First-principles data

With HSE06 ΔSCF on r2SCAN+rVV10 geometries, we obtain for a Cl atom (bonded to Si; accepting an H bond from O; one of 3 alike) of intact adsorbed SiCl4 on amorphous InGaZnO₄ with 6.9 OH groups/nm² (0.86 nm⁻² coverage) (remark: its lab check passed, but had no case like this; one small patch, and a learned potential made the glass; the surface is metastable, as it has a lower form; at best metastable, as a reacted form is lower) a core-level Cl 2p3/2 binding energy (from the vacuum level of the adsorbate-free surface, calibrated to one measured line) of 203.74 eV.
With r2SCAN ΔSCF on r2SCAN+rVV10 geometries, we obtain for a Cl atom (in Cl2Si; bonded to Si; one of 2 alike) of reacted SiCl4 (split into Cl2Si (on O) and 2 × Cl (on Al)) on bare amorphous Al2O3 (coverage 0.90 per nm²) (remark: its lab check passed, but had no case like this; one small patch, and a learned potential made the glass; other products may be lower) a core-level Cl 2p3/2 binding energy (from the vacuum level of the adsorbate-free surface, calibrated to one measured line) of 206.52 eV.
With PBEsol ΔSCF on r2SCAN+rVV10 geometries, we obtain for a Cl atom (bonded to H, and to Hf of the surface; donating an H bond to O) of intact adsorbed HCl on hydroxylated monoclinic HfO₂(-111) surface (2.3 terminal OH/nm², 2.3 bridging OH/nm²) (0.76 nm⁻² coverage) (remark: its lab check passed, but had no case like this; at best metastable, as a reacted form is lower) a core-level Cl 2p3/2 binding energy (from the vacuum level of the adsorbate-free surface, calibrated to one measured line) of 205.45 eV.
Calculations on a Cl atom (bonded to 3 Ir of the surface; one of 2 alike) of reacted PCl3 (split into ClP (on Ir) and 2 × Cl (on Ir)) on pristine iridium (111) substrate (0.98 nm⁻² coverage) with PBEsol ΔSCF on r2SCAN+rVV10 geometries (remark: its lab check passed, but had no case like this; other products may be lower) yield a core-level Cl 2p3/2 binding energy (from the Fermi level, calibrated to one measured line) of 198.77 eV.
Calculations on a Cl atom (bonded to Al) of intact adsorbed AlCl3 on bare NiSi(010), in the setting Pnma, whose b is the shortest axis (coverage 0.89 per nm²) with PBEsol ΔSCF on r2SCAN+rVV10 geometries (remark: its lab check passed, but had no case like this; the thin slab distorts; the surface is metastable, as it has a lower form; a charge-transfer final state, so the main line may lie higher) yield a core-level Cl 2p3/2 binding energy (from the Fermi level, calibrated to one measured line) of 198.92 eV.
With PBEsol ΔSCF on r2SCAN+rVV10 geometries, we obtain for a Cl atom (in Cl3Hf; bonded to Hf; one of 3 alike) of the adsorbed product of the step HfCl4 → HfCl3* + Cl* on pristine copper (111) substrate (1.14 nm⁻² coverage) (remark: its lab check passed, but had no case like this; the product may have lower forms) a core-level Cl 2p3/2 binding energy (from the Fermi level, calibrated to one measured line) of 198.89 eV.
Calculations on a Cl atom (bonded to Al; one of 3 alike) of intact adsorbed AlCl3 on α-cristobalite SiO₂(101) surface with 4.9 Si-CH₃ groups per nm² (0.61 nm⁻² coverage) with PBEsol ΔSCF on r2SCAN+rVV10 geometries (remark: its lab check passed, but had no case like this) yield a core-level Cl 2p3/2 binding energy (from the vacuum level of the adsorbate-free surface, calibrated to one measured line) of 203.95 eV.
Calculations on a Cl atom (bonded to Al and 2 Ru of the surface; one of 2 alike) of reacted SnCl4 (split into Cl2Sn (on Ru) and 2 × Cl (on Al and Ru)) on bare RuAl(110) (coverage 1.00 per nm²) with r2SCAN ΔSCF on r2SCAN+rVV10 geometries (remark: its lab check passed, but had no case like this; other products may be lower) yield a core-level Cl 2p3/2 binding energy (from the Fermi level, calibrated to one measured line) of 198.85 eV.
With PBEsol ΔSCF on r2SCAN+rVV10 geometries, we obtain for a surface Cl atom (bonded to C of the adsorbate; 0.7 Å below the adsorbate-free surface's top heavy atom) beside reacted 3-hexyne (turned into C6H10Cl (with Cl from the slab, on Si)) on Cl-terminated Si(100)-(2×1) (one Cl per dimer atom) (0.85 nm⁻² coverage) (remark: other products may be lower) a core-level Cl 2p3/2 binding energy (from the vacuum level of the adsorbate-free surface, calibrated to one measured line) of 205.01 eV.
Calculations on a Cl atom (bonded to 3 Ru of the surface; one of 2 alike) of reacted SiCl4 (split into Cl2Si (on O and Ru) and 2 × Cl (on Ru)) on Ru(0001), with a quarter layer of O in hcp hollows (2×2) (coverage 0.99 per nm²) with PBEsol ΔSCF on r2SCAN+rVV10 geometries (remark: its lab check passed, but had no case like this; other products may be lower) yield a core-level Cl 2p3/2 binding energy (from the Fermi level, calibrated to one measured line) of 198.59 eV.
Calculations on a Cl atom (bonded to Si; accepting 2 H bonds from O; one of 2 alike) of intact adsorbed SiCl4 on hydroxylated MgO(111) surface with 13.1 bridging OH groups per nm² (1.09 nm⁻² coverage) with HSE06 ΔSCF on r2SCAN+rVV10 geometries (remark: its lab check passed, but had no case like this; a bond of the surface opens) yield a core-level Cl 2p3/2 binding energy (from the vacuum level of the adsorbate-free surface, calibrated to one measured line) of 201.37 eV.
With PBEsol ΔSCF on r2SCAN+rVV10 geometries, we obtain for a Cl atom (in ClMoO2; bonded to Mo, and to Ga of the surface) of the adsorbed product of the step MoO2Cl2 → MoO2Cl* + Cl* on clean β-Ga₂O₃(010) surface (0.73 nm⁻² coverage) (remark: its lab check passed, but had no case like this; the surface is metastable, as it has a lower form; the product may have lower forms) a core-level Cl 2p3/2 binding energy (from the vacuum level of the adsorbate-free surface, calibrated to one measured line) of 205.10 eV.
Calculations on a Cl atom (bonded to Hf, and to 2 Zr of the surface) of intact adsorbed HfCl4 on clean (-111)-oriented monoclinic ZrO₂ surface (0.75 nm⁻² coverage) with PBEsol ΔSCF on r2SCAN+rVV10 geometries (remark: its lab check passed, but had no case like this; partly dissociated, with a bond stretched by over 18%) yield a core-level Cl 2p3/2 binding energy (from the vacuum level of the adsorbate-free surface, calibrated to one measured line) of 203.66 eV.
Calculations on a Cl atom (bonded to Ge; Cl-Ge 2.19 Å; one of 2 alike) of intact adsorbed GeCl4 on β-Si₃N₄(0001) surface with 6.0 NH₂ and 6.0 NH groups per nm² (0.67 nm⁻² coverage) with r2SCAN ΔSCF on r2SCAN+rVV10 geometries (remark: its lab check passed, but had no case like this; a bond of the surface opens) yield a core-level Cl 2p3/2 binding energy (from the vacuum level of the adsorbate-free surface, calibrated to one measured line) of 202.57 eV.
With PBEsol ΔSCF on r2SCAN+rVV10 geometries, we obtain for a Cl atom (bonded to Ti, and to Si of the surface; one of 2 alike) of intact adsorbed TiCl4 on bare CoSi2(111), ending in a Si-Co-Si trilayer (coverage 0.91 per nm²) (remark: its lab check passed, but had no case like this; at best metastable, as a reacted form is lower) a core-level Cl 2p3/2 binding energy (from the Fermi level, calibrated to one measured line) of 198.82 eV.
With r2SCAN ΔSCF on r2SCAN+rVV10 geometries, we obtain for a Cl atom (bonded to Al, and to Ti of the surface) of intact adsorbed AlMe2Cl on bare C54-TiSi2(001) (coverage 0.64 per nm²) (remark: its lab check passed, but had no case like this; the thin slab distorts; the surface is metastable, as it has a lower form; at best metastable, as a reacted form is lower) a core-level Cl 2p3/2 binding energy (from the Fermi level, calibrated to one measured line) of 199.44 eV.
Calculations on a Cl atom (bonded to Hf, and to Mo of the surface) of intact adsorbed HfCl4 on O(2×1)/Mo(110) with threefold-hollow adsorption at θ_O = 0.5 (0.89 nm⁻² coverage) with RPBE ΔSCF on r2SCAN+rVV10 geometries (remark: its lab check passed, but had no case like this; at best metastable, as a reacted form is lower) yield a core-level Cl 2p3/2 binding energy (from the Fermi level, calibrated to one measured line) of 198.97 eV.
With RPBE ΔSCF on r2SCAN+rVV10 geometries, we obtain for a Cl atom (bonded to Hf, and to 2 Co of the surface; one of 2 alike) of intact adsorbed HfCl4 on pristine cobalt (0001) substrate (1.19 nm⁻² coverage) (remark: its lab check passed, but had no case like this) a core-level Cl 2p3/2 binding energy (from the Fermi level, calibrated to one measured line) of 198.92 eV.
With PBEsol ΔSCF on r2SCAN+rVV10 geometries, we obtain for a Cl atom (in Cl3Si; bonded to Si) of reacted SiCl4 (split into Cl3Si (on Rh) and Cl (on Rh)) on pristine rhodium (111) substrate (1.01 nm⁻² coverage) (remark: its lab check passed, but had no case like this; other products may be lower) a core-level Cl 2p3/2 binding energy (from the Fermi level, calibrated to one measured line) of 199.08 eV.
With r2SCAN ΔSCF on r2SCAN+rVV10 geometries, we obtain for a Cl atom (in C3H7Cl2Si; bonded to Si, and to Ti of the surface; one of 2 alike) of reacted Si(nPr)Cl3 (split into C3H7Cl2Si (on Ti) and Cl (on Ti)) on pristine TiN(100) (0.86 nm⁻² coverage) (remark: its lab check passed, but had no case like this; other products may be lower) a core-level Cl 2p3/2 binding energy (from the Fermi level, calibrated to one measured line) of 199.87 eV.